Computed values

one H atom on freestanding h-BN monolayer with a V_B defect having its 3 rim sites occupied by substitutional O, TS geometry for crossing the membrane by r²SCAN+rVV10 (remark: within the noise) → 3rd largest harmonic wavenumber from the guest-only partial Hessian (sheet fixed) 154 cm⁻¹